DFT results

1. non-crystalline SiO2 with 4.1 surface OH groups per square nanometer, BCl3 adsorbed, 1.45 nm² periodic slab model: transition-state theory on r2SCAN+rVV10 (remark: not checked against measurements; one patch of a glass that a learned potential made; the slab has a lower form) Arrhenius activation energy of molecular desorption (250 °C) 0.78 eV, log10 of the prefactor of molecular desorption in s⁻¹ (250 °C) 17.3, log10 of the rate constant of molecular desorption in s⁻¹ (150 °C) 8.0, log10 of the rate constant of molecular desorption in s⁻¹ (250 °C) 9.8, log10 of the rate constant of molecular desorption in s⁻¹ (350 °C) 11.0, log10 of the rate constant of molecular desorption in s⁻¹ (450 °C) 11.8
2. clean tungsten (110) surface, HfI4 adsorbed on a full inhibitor layer of acetylacetone (enol) (bound by Hacac → C5H7O2* + ½ H2; 2.7 per nm²), less one molecule per cell,, 1.48 nm² periodic slab model: transition-state theory on rev-vdW-DF2//r2SCAN+rVV10 (remark: not checked against measurements; with estimated vibrations) Arrhenius activation energy of molecular desorption (250 °C) 3.16 eV, log10 of the rate constant of molecular desorption in s⁻¹ (150 °C) -18.8, log10 of the rate constant of molecular desorption in s⁻¹ (250 °C) -11.6, log10 of the rate constant of molecular desorption in s⁻¹ (350 °C) -6.7
3. non-crystalline Al2O3 with 7.2 surface OH groups per square nanometer, tricarbonyl(cycloheptatriene)molybdenum adsorbed on a full inhibitor layer of butylphosphonic acid (bound by BuPO3H2 + OH* → PC4H10O3* + H2O; 5.4 per nm²), less one molecule per cell,, 1.11 nm² periodic slab model: transition-state theory on rev-vdW-DF2//r2SCAN+rVV10 (remark: not checked against measurements; one patch of a glass that a learned potential made; the reference layer relaxed to a lower form; the slab has a lower form; with estimated vibrations) Arrhenius activation energy of molecular desorption (250 °C) 0.57 eV, log10 of the rate constant of molecular desorption in s⁻¹ (150 °C) 11.2, log10 of the rate constant of molecular desorption in s⁻¹ (250 °C) 12.5
4. bare TiN(100), MoCl5 adsorbed on a full inhibitor layer of trimethoxy(phenyl)silane (bound by SiPh(OMe)3 → SiC8H11O2* + CH3O*; 1.1 per nm²), less one molecule per cell,, 1.78 nm² cell: transition-state theory on optB88-vdW//r2SCAN+rVV10 (remark: not checked against measurements; with estimated vibrations) Arrhenius activation energy of molecular desorption (400 °C) 6.40 eV, log10 of the rate constant of molecular desorption in s⁻¹ (250 °C) -42.4, log10 of the rate constant of molecular desorption in s⁻¹ (400 °C) -28.6, log10 of the rate constant of molecular desorption in s⁻¹ (550 °C) -19.9
5. clean ruthenium (0001) surface, HfCl4 adsorbed on a full inhibitor layer of hexafluoroacetylacetone (enol) (bound by Hhfac → C5HO2F6* + ½ H2; 2.5 per nm²), less one molecule per cell,, 1.57 nm² periodic slab model: transition-state theory on rev-vdW-DF2//r2SCAN+rVV10 (remark: not checked against measurements; with estimated vibrations) Arrhenius activation energy of molecular desorption (250 °C) 2.36 eV, log10 of the rate constant of molecular desorption in s⁻¹ (150 °C) -10.5, log10 of the rate constant of molecular desorption in s⁻¹ (250 °C) -5.1, log10 of the rate constant of molecular desorption in s⁻¹ (350 °C) -1.5
6. non-crystalline HfO2 with 6.7 surface OH groups per square nanometer, SnCl4 adsorbed, 1.19 nm² periodic slab model: transition-state theory on HSE06-D3(BJ)//r2SCAN+rVV10 (remark: not checked against measurements; one patch of a glass that a learned potential made) Arrhenius activation energy of molecular desorption (250 °C) 2.16 eV, log10 of the rate constant of molecular desorption in s⁻¹ (150 °C) -7.9, log10 of the rate constant of molecular desorption in s⁻¹ (250 °C) -2.9, log10 of the rate constant of molecular desorption in s⁻¹ (350 °C) 0.4, log10 of the rate constant of molecular desorption in s⁻¹ (450 °C) 2.8
7. amorphous Si3N4 with 4.3 NH2 and 4.3 NH per nm², (diisopropylamino)silane adsorbed, 1.16 nm² cell: transition-state theory on r2SCAN+rVV10 (remark: not checked against measurements; one patch of a glass that a learned potential made; the slab has a lower form) Arrhenius activation energy of molecular desorption (250 °C) 0.57 eV, log10 of the prefactor of molecular desorption in s⁻¹ (250 °C) 17.8, log10 of the rate constant of molecular desorption in s⁻¹ (150 °C) 11.0, log10 of the rate constant of molecular desorption in s⁻¹ (250 °C) 12.3
8. clean copper (111) surface, RuO4 adsorbed on a full inhibitor layer of acetic acid (bound by AcOH → C2H3O2* + ½ H2; 6.7 per nm²), 1.48 nm² periodic slab model: transition-state theory on optB88-vdW//r2SCAN+rVV10 (remark: not checked against measurements; the adsorbed precursor is ionized, so this holds only at about one per cell; with estimated vibrations) Arrhenius activation energy of molecular desorption (250 °C) 0.73 eV, log10 of the rate constant of molecular desorption in s⁻¹ (150 °C) 6.7, log10 of the rate constant of molecular desorption in s⁻¹ (250 °C) 8.4, log10 of the rate constant of molecular desorption in s⁻¹ (350 °C) 9.5
9. clean molybdenum (110) surface, tricarbonyl(cycloheptatriene)molybdenum adsorbed on a full inhibitor layer of 3-hexyne (bound by hexyne → C6H9* + ½ H2; 3.3 per nm²), 1.54 nm² periodic slab model: transition-state theory on r2SCAN+rVV10 (remark: not checked against measurements; with estimated vibrations) Arrhenius activation energy of molecular desorption (250 °C) 0.58 eV, log10 of the prefactor of molecular desorption in s⁻¹ (250 °C) 17.9, log10 of the rate constant of molecular desorption in s⁻¹ (150 °C) 11.0, log10 of the rate constant of molecular desorption in s⁻¹ (250 °C) 12.3
10. hydroxylated monoclinic ZrO2(-111), with 4.5 bridging OH per nm², H2O adsorbed on a full inhibitor layer of butanal (bound by butanal + H* → C4H9O*; 3.0 per nm²), 1.33 nm² cell: transition-state theory on ωB97M-V//r2SCAN+rVV10 (remark: r2SCAN+rVV10 missed its lab check on layers' densities and losses) Arrhenius activation energy of molecular desorption (250 °C) 1.22 eV, log10 of the rate constant of molecular desorption in s⁻¹ (150 °C) 2.3, log10 of the rate constant of molecular desorption in s⁻¹ (250 °C) 5.1, log10 of the rate constant of molecular desorption in s⁻¹ (350 °C) 6.9, log10 of the rate constant of molecular desorption in s⁻¹ (450 °C) 8.3
11. bare C54-TiSi2(001), tetrakis(dimethylamido)hafnium adsorbed on a full inhibitor layer of 3-hexyne (bound by hexyne → C6H9* + H*; 2.6 per nm²), less one molecule per cell,, 1.57 nm² cell: transition-state theory on r2SCAN+rVV10 (remark: not checked against measurements; the slab has a lower form; with estimated vibrations) Arrhenius activation energy of molecular desorption (250 °C) 1.86 eV, log10 of the prefactor of molecular desorption in s⁻¹ (250 °C) 24.1, log10 of the rate constant of molecular desorption in s⁻¹ (150 °C) 1.9, log10 of the rate constant of molecular desorption in s⁻¹ (250 °C) 6.1, log10 of the rate constant of molecular desorption in s⁻¹ (350 °C) 9.0